Computed values

At the optB88-vdW level, InSc5N5Sb [P3m1] shows a near-Fermi-level density of states (DOS, window half-width ≈ 0.4 eV) of 0.186 states/eV per atom.